Computed values

Crystal	Symmetry	Case	Theory	Remark	Isotropic HFCC of magnesium-25 [MHz]	Axial component b of the ²⁵Mg hyperfine tensor (A∥ = A_iso + 2b) [MHz]
magnesia	-	complex formed by Mg-site Al and a Mg-site vacancy (Al(Mg)–V(Mg)), charge 0, spin 1/2, about Cs symmetry, nucleus: Mg with 6 O at 2.04 to 2.14 Å, 2.14 Å from the atom with the most spin, mean of 2 alike	PBEsol on HSE06 geometries	HSE06, which gave the structure, may spread the hole too far; its structure isn't quite that of the measured centre; the isotropic part lacks core polarization	1.67	-0.12
monoclinic HfO2	P21/c	Mg on Hf's site next to Nb on Hf's site, charge 0, spin 1/2, about C1 symmetry, nucleus: Mg with 6 O at 2.10 to 2.23 Å, part of the defect, 2.17 Å from the atom with the most spin	r2SCAN on HSE06 geometries	this charge is never the stable one; the isotropic part lacks core polarization	2.12	-0.20
gallium(III) nitride	-	complex formed by Ga-site Cd and Ga-site Mg (Cd(Ga)–Mg(Ga)), charge 0, spin 1, about Cs symmetry, nucleus: Mg with 4 N at 2.02 to 2.06 Å, part of the defect, 2.06 Å from the atom with the most spin	PBEsol on HSE06 geometries	the isotropic part lacks core polarization	1.62	-0.26
cubic diamond (carbon)	-	Mg-vacancy complex (Mg(C)–V(C)), charge -1, spin 3/2, about C2h symmetry, nucleus: Mg with 6 C at 2.06 to 2.09 Å, part of the defect, 2.08 Å from the atom with the most spin	DFT-HSE06	the ground state is unsure; the isotropic part lacks core polarization	9.71	-1.94